Calculated properties

fluorinated m-HfO2(-111) at a coverage of 18.3 F atoms nm⁻², O atom (bonded to C, and to Hf of the surface) of intact adsorbed acetylacetone (enol), adsorbed at a surface density of 0.76 × 10¹⁴ per cm² / HSE06 ΔSCF on r2SCAN+rVV10 geometries (remark: its lab check passed, but had no case like this; the surface is metastable, as it has a lower form; a bond of the surface opens) / O 1s XPS binding energy referred to the vacuum level of the surface before adsorption and calibrated to a single measured peak: 539.70 eV / O 1s CLS relative to the substrate component: 1.75 eV
dried a-SiO2 slab with a free OH coverage of 1.4 nm⁻² and strained Si exposed at the surface, surface O atom (bonded to Si, and to Si of the adsorbate; 0.9 Å below the adsorbate-free surface's top heavy atom) beside reacted SiHMe3 (split into C3H9Si (on O) and H (on Si)), adsorbed at a surface density of 0.69 × 10¹⁴ per cm² / HSE06 ΔSCF on r2SCAN+rVV10 geometries (remark: its lab check passed, but had no case like this; one small patch, and a learned potential made the glass; the surface is metastable, as it has a lower form; other products may be lower) / O 1s XPS binding energy referred to the vacuum level of the surface before adsorption and calibrated to a single measured peak: 537.39 eV / O 1s CLS relative to the substrate component: -0.77 eV
Si(100)-(2×1) slab with one OH at the same end of every dimer in a row and one H at the opposite end, surface O atom (bonded to Si, and to Al of the adsorbate; level with the adsorbate-free surface's top heavy atom; one of 2 alike) beside the adsorbed product of the step O-H* + O-AlCl2* → (O)2AlCl* + HCl (earlier: AlCl3 monomer binds at O-H and loses Cl as HCl), adsorbed at a surface density of 0.85 × 10¹⁴ per cm² / r2SCAN ΔSCF on r2SCAN+rVV10 geometries (remark: its lab check passed, but had no case like this; the product may have lower forms) / O 1s XPS binding energy referred to the vacuum level of the surface before adsorption and calibrated to a single measured peak: 535.70 eV
O-covered Ir(111) (0.25 ML, fcc sites, 2×2), surface O atom (bonded to H and 2 Ir; donating an H bond to Br; 0.4 Å above the adsorbate-free surface's top heavy atom) beside reacted HBr (split into Br (on Ir) and H (on O)), adsorbed at a surface density of 0.98 × 10¹⁴ per cm² / r2SCAN ΔSCF on r2SCAN+rVV10 geometries (remark: other products may be lower) / oxygen 1s electron binding energy below the Fermi level after calibration against a single experimental peak: 530.46 eV
Mo(110) with half a monolayer of O adsorbed at three-fold hollows in a (2×1) pattern, O atom (bonded to C; O-C 1.15 Å; one of 3 alike) of intact adsorbed W(CO)6, adsorbed at a surface density of 0.89 × 10¹⁴ per cm² / PBEsol ΔSCF on r2SCAN+rVV10 geometries (remark: its lab check passed, but had no case like this; at best metastable, as a reacted form is lower; a charge-transfer final state, so the main line may lie higher) / oxygen 1s electron binding energy below the Fermi level after calibration against a single experimental peak: 532.43 eV
Si2N2O layer on the (001) surface of silicon, mean line of the regular O atoms inside the amorphous Si2N2O in a stack / r2SCAN ΔSCF on HSE06 geometries (remark: one small model of the interface) / E_B(O 1s) relative to the Si VBM, calibrated with one experimental line: 531.83 eV
amorphous Al2O3 bearing 7.2 OH groups per square nanometer, surface O atom (bonded to Al, and to Ta of the adsorbate; level with the adsorbate-free surface's top heavy atom) beside intact adsorbed TaCl5, adsorbed at a surface density of 0.90 × 10¹⁴ per cm² / HSE06 ΔSCF on r2SCAN+rVV10 geometries (remark: its lab check passed, but had no case like this; one small patch, and a learned potential made the glass; the surface is metastable, as it has a lower form; a bond of the surface opens) / O 1s XPS binding energy referred to the vacuum level of the surface before adsorption and calibrated to a single measured peak: 535.27 eV / O 1s CLS relative to the substrate component: -0.72 eV
(-111)-oriented monoclinic ZrO2 after surface hydroxylation (4.5 × 10¹⁴ OH/cm² in bridging sites), O atom (in C9H17N2O3Zr; bonded to 2 O) of the adsorbed product of the step O-Zr(C5H5)(NMe2)2* + O3 → O-Zr(NMe2)2(C5H5O3)* (earlier: ZrCp(NMe2)3 binds at O-H and loses NMe2 as HNMe2), adsorbed at a surface density of 0.75 × 10¹⁴ per cm² / r2SCAN ΔSCF on r2SCAN+rVV10 geometries (remark: its lab check passed, but had no case like this; the product may have lower forms; less sure, as electrons probably drifted into a level that the hole pulls down) / O 1s XPS binding energy referred to the vacuum level of the surface before adsorption and calibrated to a single measured peak: 539.17 eV / O 1s CLS relative to the substrate component: 4.50 eV / O 1s core-level shift from the substrate line (final-state part only): 1.06 eV